Computed values

Calculations on an In atom (with a share of the trapped electrons; neighbours O at 2.07, 2.13 and 2.21 Å; nearest metal In at 2.84 Å; 1.78 Å from the defect) at an O vacancy holding one H (charge -1; as H on metal; the missing O was bonded to 2 In and 1 Zn; nearest metals In at 1.6 Å, In at 1.8 Å, Zn at 2.2 Å, Zn at 2.6 Å and In at 3.4 Å) in amorphous InGaZnO₄ with a low mass density of 5.24 g cm⁻³ with DFT-r2SCAN (remark: such values missed their lab check, which had only other elements; a learned potential made the glass; metals trap two of the electrons, and in HSE06 such forms are almost never as stable as charge +1) yield a nuclear quadrupole interaction constant C_Q(¹¹⁵In) of 201 MHz and an EFG asymmetry parameter η of 0.83.